When Cu substituting for Zn in a sheet of ZnIn2Se4 (1 in 4) is calculated with WC (remark: doubtful: the moment doesn't fit the electron count, so bands are partly filled on this k-mesh), the total magnetic moment per cell is 0.725 μ_B and the largest local spin magnetic moment μ_spin is 0.188 μ_B.
We ran HISS on ordered YAs0.5Sb0.5 (R-3m) and found that its density of states N(E) averaged over approximately EF ± 0.4 eV is 0.075 states/eV per atom.
We ran r²SCAN+rVV10 on Sb on the Se site (next to 1 In) in InYSe3 (P3m1) (1 in every 27 substituted) and found that its total magnetic moment per cell is 1 μ_B and its largest local spin magnetic moment μ_spin is 0.312 μ_B.
We ran r²SCAN on Mg2ZnS2Se (Cmc21) and found that its ΔHf is -1.38 eV/atom.